Q: What does r2SCAN shifted to the HSE06 gap with spin–orbit coupling give for C8H20Br4N2Pb (P21/c, monoclinic)?
A: The index of refraction at 589 nm approximately perpendicular to the bc-plane is 1.88, the refractive index along the b axis at 589 nm is 1.94 and the n at 589 nm along the indicatrix axis 4° from the crystallographic c axis is 1.96.

Task: estimate the r2SCAN+rVV10 shifted to the HSE06 gap result for Rb4OSe (Fddd, orthorhombic).
Answer: real part of the refractive index for E ∥ a at 589 nm 1.91, refractive index along the b axis at 589 nm 1.88 and refractive index at 589 nm for light polarized along c 1.90